DFT results

HSE06 run on PtPd2Au (#12) finished: D(E) averaged from about 0.2 eV below to about 0.2 eV above EF = 0.894 states/eV per atom, Fermi-surface average of vF = 4.150 10⁵ m/s
v2-sregTM run on NbIr2 (#141) finished: D(E) averaged from about 0.4 eV below to about 0.4 eV above EF = 0.606 states/eV per atom
TM run on Hf2NbAl (Cmcm), (010) surface, 4.9 Å film (remark: doubtful: it includes the strain energy of another functional's geometry) finished: surface energy γ = 2.43 J m⁻²
r²SCAN run on Sc2ZrNiCu2AlGa2 (#38) finished: density = 6.131 g/cm³, average nearest-neighbor distance = 2.568 Å, a = 3.846 Å, unit cell dimension b = 11.49 Å, c = 6.538 Å, mean Al–neighbor distance (12 nearest neighbors) = 2.813 Å
PBEsol run on La2FeNiGe4 (#38), neutral missing Ni atom (VNi), 32-atom cell, chemical potentials of the pure elements (remark: doubtful) finished: E_form = 1.10 eV
PBEsol run on Pt2AgS3 (#164) finished: heat of formation = -0.36 eV per atom
LAK run on KHgTlTe (110) (#216), 11.3 Å slab (remark: doubtful: the cells may differ in a second way, such as a distortion that only some of them made, so their differences needn't come from the stated change) finished: ionization potential (IP) = 3.97 eV
PBEsol run on TaNbC2 (I41/amd), (101) surface, 4.0 Å film finished: work function = 3.37 eV